Simulation summary

[HSE06 ΔSCF on r2SCAN+rVV10 geometries] α-cristobalite SiO2(101) slab with single (Q3) silanols at a coverage of 4.9 nm⁻², O atom (in Cl3HfMgO; bonded to Hf and Mg) of the adsorbed product of the step Mg-O-H* + HfCl4 → Mg-O-HfCl3* + HCl (earlier: MgCp2 binds at O-H and loses Cp as CpH, then H2O replaces the grafted group's Cp with OH, releasing CpH), θ = 0.61 nm⁻² (remark: its lab check passed, but had no case like this; the product may have lower forms): O 1s binding energy (referenced to the vacuum level of the adsorbate-free surface, calibrated to one measured line) = 535.90 eV, binding energy offset of the oxygen 1s photoemission peak from the substrate's own peak = -2.05 eV
[transition-state theory on HSE06-D3(BJ)//r2SCAN+rVV10] β-Si3N4(0001) with mixed OH/NH termination (6.0 and 6.0 groups per nm², respectively), reaction O-H* + MoOF4 → O-MoOF3* + HF, 1.50 nm² supercell, gas pressure 10 Pa (remark: r2SCAN+rVV10 missed its lab check on sticking probabilities; from a constrained structure, not a true saddle; includes a surface proton's move; the slab has a lower form; with estimated vibrations): Arrhenius activation energy referenced to the adsorbed state at 250 °C = 1.23 eV, log10 of the surface reaction rate constant relative to the adsorbed state, k in s⁻¹, T = 250 °C = 1.3
[r2SCAN on r2SCAN+rVV10 geometries] Ru(0001), with a quarter layer of O in hcp hollows (2×2), reacted Cr(CO)6 (split into C5CrO5 (on Ru) and CO (on Ru)), coverage 0.99 per nm² (remark: other products may be lower): work function of the adsorbate-covered surface = 5.66 eV
[r2SCAN with half a core hole] amorphous 4:2:3 indium-gallium-zinc oxide, O atom (neighbours Ga at 1.81 Å (which has 4 O), Ga at 1.87 Å (4 O), Ga at 1.91 Å (4 O); 2.42 Å from the defect) at an O vacancy (charge +2; the missing O was bonded to 2 In and 2 Ga; nearest metals Ga at 2.3 Å, In at 2.3 Å, Ga at 2.6 Å, In at 2.6 Å and In at 3.4 Å), broadening of 1 eV, energy axis shifted so the ZnO peak matches experiment (remark: not checked against measurements; a learned potential made the glass): O K-edge XAS peak cross-section (1st of 3 peaks) = 1.27 Mb, X-ray absorption cross-section σ at the 2nd of 3 O K-edge peaks = 1.39 Mb, O K-edge NEXAFS cross section at the 3rd of 3 maxima = 0.41 Mb
[DFT (LDA)] rutile-phase TiO2 with 1 substitutional Zr on the Ti sublattice per 8-formula-unit supercell, single-domain (110) film, 0% epitaxial strain, C2/m phase, parent rutile axes a ≤ b, T = 0 K, fixed strain (remark: the same calculation in r2SCAN+rVV10 missed its lab check; for one orientation of the dopants; undoped rutile TiO2 comes out much too soft): min. principal dielectric constant (static) = 135, intermediate principal static dielectric constant = 152, static relative permittivity ε_r (maximum principal value) = 245
[r2SCAN on HSE06 geometries] corundum (Al2O3), carbon incorporated on the aluminum sublattice paired with nitrogen incorporated on the oxygen sublattice, charge +1, spin 1/2, about C1 symmetry, nucleus: C with 2 O at 1.31 Å and 1 N at 1.33 Å, part of the defect, 1.33 Å from the atom with the most spin (remark: this charge is never the stable one): Voronoi spin population of the atom = 0.005 electrons
[ωB97M-V//PBE0-D3(BJ)] gas-phase reaction NbHCl4 → NbCl4 + H (remark: not checked against measurements): ΔH_diss(298 K) of the bond = 181.3 kJ/mol, free energy change ΔG for the reaction at 298 K, 1 bar = 146 kJ/mol, free energy change ΔG for the reaction at 500 K, 1 bar = 123 kJ/mol, free energy change ΔG for the reaction at 700 K, 1 bar = 100 kJ/mol
[LAK on r2SCAN geometries] amorphous InGaZnO4 quenched at 270 K/ps, Zn atom (bonded to 4 O; 3.67 Å from the defect) at an O vacancy holding one H (charge -1; as H on metal; the missing O was bonded to 1 In, 1 Ga and 1 Zn; nearest metals Zn at 1.5 Å, Ga at 2.0 Å, In at 2.8 Å, In at 3.2 Å and Ga at 3.3 Å) (remark: such values missed their lab check; a learned potential made the glass; it may ionize in a larger cell; metals trap two of the electrons, and in HSE06 such forms are almost never as stable as charge +1; the sign means little, as η is near 1): nuclear quadrupole coupling constant C_Q of ⁶⁷Zn = 17.0 MHz
[LAK] Y3Os intermetallic in Pnma, #62, at the r2SCAN equilibrium geometry, lattice constants ordered c < a < b: ballistic-limit conductance per cross-sectional area, current crossing the (111) plane = 0.230 ×10¹⁵ S/m²
[rev-vdW-DF2] Al(CH3)3Cl_ads + MoCl4_ads → Al(CH3)2Cl_ads + Mo(CH3)Cl4_ads over Mo(321) (remark: this method puts whole depositions too far uphill): reaction energy at infinite separation of the adsorbed species = -0.29 eV
[r2SCAN+rVV10] atomic F adsorbed on a free monolayer of MoSe2, θ = 0.66 nm⁻²: adsorbate net charge from Bader analysis = -0.58 e, adsorption-induced change in vacuum level, ΔE_vac = 0.33 eV, absolute value of the Hirshfeld magnetic moment on the adsorbate = 0.26 μ_B
[HSE06 on r2SCAN geometries] amorphous gallium-zinc oxide (2:1 Ga:Zn), O atom (bonded to 2 Ga and 1 Zn at 1.87 to 1.91 Å), quenched, defect-free, sample ID 2 (remark: such values missed their lab check; a learned potential made the glass): C_Q (e²qQ/h) of ¹⁷O = 5.38 MHz